Task: estimate the r2SCAN result for Ta$_{14}$NbW intermetallic (No. 65).
Answer: field gradient Vzz (Nb) 1.71 ×10²¹ V/m², field gradient's asymmetry (Nb) 0.12, quadrupole coupling size (Nb) 13.2 MHz, highest NQR line (Nb) 2.20 MHz, field gradient Vzz (W) -2.95 ×10²¹ V/m² and field gradient's asymmetry (W) 0.03